Q: What does r2SCAN+U give for MnTiO₃ [R3c, #161] (at 600 K)?
A: The force from third-order IFCs as % of that from second-order IFCs at classical thermal displacements is 21, the four-phonon scattering as a percentage of all scattering of heat-carrying phonons is 10 and the wave-like tunneling share of κ_L in percent is 21.

Q: What does r²SCAN give for CaSnB2S6 [R-3] (at 600 K)?
A: The force from third-order IFCs as % of that from second-order IFCs at classical thermal displacements is 25, the four-phonon scattering as a percentage of all scattering of heat-carrying phonons is 23 and the wave-like tunneling share of κ_L in percent is 24.

Q: What does r²SCAN give for Sr3W2O9 [C2/c] (at 300 K)?
A: The force from third-order IFCs as % of that from second-order IFCs at classical thermal displacements is 14, the four-phonon scattering as a percentage of all scattering of heat-carrying phonons is 15 and the wave-like tunneling share of κ_L in percent is 38.

Task: estimate the r2SCAN+rVV10 result for AcPaS₄ [P4/mmm, #123] (at 600 K).
Answer: force from third-order IFCs as % of that from second-order IFCs at classical thermal displacements 24, four-phonon scattering as a percentage of all scattering of heat-carrying phonons 9 and wave-like tunneling share of κ_L in percent 11

Task: estimate the r²SCAN result for SrAl₄Sb₂O₁₂ [I4/m, #87] (at 600 K).
Answer: force from third-order IFCs as % of that from second-order IFCs at classical thermal displacements 16, four-phonon scattering as a percentage of all scattering of heat-carrying phonons 12 and wave-like tunneling share of κ_L in percent 26

Task: estimate the r²SCAN result for AgCr₂Se₄ [Fd3̄m, #227] (at 300 K).
Answer: force from third-order IFCs as % of that from second-order IFCs at classical thermal displacements 20, four-phonon scattering as a percentage of all scattering of heat-carrying phonons 10 and wave-like tunneling share of κ_L in percent 4

Task: estimate the r²SCAN result for neighborite (NaMgF₃) (at 300 K).
Answer: force from third-order IFCs as % of that from second-order IFCs at classical thermal displacements 19, four-phonon scattering as a percentage of all scattering of heat-carrying phonons 21 and wave-like tunneling share of κ_L in percent 21

Q: What does r2SCAN+rVV10 give for BiAuO3 [Pnma] (at 300 K)?
A: The force from third-order IFCs as % of that from second-order IFCs at classical thermal displacements is 15, the four-phonon scattering as a percentage of all scattering of heat-carrying phonons is 5 and the wave-like tunneling share of κ_L in percent is 5.

Q: What does r2SCAN+U+rVV10 give for Rb2NiCl6 [Fm-3m] (at 300 K)?
A: The force from third-order IFCs as % of that from second-order IFCs at classical thermal displacements is 20, the four-phonon scattering as a percentage of all scattering of heat-carrying phonons is 20 and the wave-like tunneling share of κ_L in percent is 10.

Task: estimate the r2SCAN+rVV10 result for BaMnBiF [P4/nmm, #129] (at 300 K).
Answer: force from third-order IFCs as % of that from second-order IFCs at classical thermal displacements 22, four-phonon scattering as a percentage of all scattering of heat-carrying phonons 8 and wave-like tunneling share of κ_L in percent 2

Task: estimate the r²SCAN result for normal spinel Mg₂SnO₄ (at 300 K).
Answer: force from third-order IFCs as % of that from second-order IFCs at classical thermal displacements 17, four-phonon scattering as a percentage of all scattering of heat-carrying phonons 3 and wave-like tunneling share of κ_L in percent 4

Task: estimate the r2SCAN+rVV10 result for SrCaP₂ [P6̄2m, #189] (at 600 K).
Answer: force from third-order IFCs as % of that from second-order IFCs at classical thermal displacements 28, four-phonon scattering as a percentage of all scattering of heat-carrying phonons 8 and wave-like tunneling share of κ_L in percent 8

Task: estimate the r²SCAN result for Sr2RhO4 [I41/acd] (at 600 K).
Answer: force from third-order IFCs as % of that from second-order IFCs at classical thermal displacements 25, four-phonon scattering as a percentage of all scattering of heat-carrying phonons 21 and wave-like tunneling share of κ_L in percent 28

Task: estimate the r2SCAN+rVV10 result for defect chalcopyrite ZnGa₂Te₄ [I4̄, #82] (at 600 K).
Answer: force from third-order IFCs as % of that from second-order IFCs at classical thermal displacements 26, four-phonon scattering as a percentage of all scattering of heat-carrying phonons 14 and wave-like tunneling share of κ_L in percent 3

Q: What does r2SCAN+rVV10 give for CrPTeS₃ [C2/m, #12] (at 300 K)?
A: The force from third-order IFCs as % of that from second-order IFCs at classical thermal displacements is 16, the four-phonon scattering as a percentage of all scattering of heat-carrying phonons is 11 and the wave-like tunneling share of κ_L in percent is 1.

Q: What does r²SCAN give for HoBi₂O₄Cl [P4/mmm, #123] (at 300 K)?
A: The force from third-order IFCs as % of that from second-order IFCs at classical thermal displacements is 15, the four-phonon scattering as a percentage of all scattering of heat-carrying phonons is 8 and the wave-like tunneling share of κ_L in percent is 3.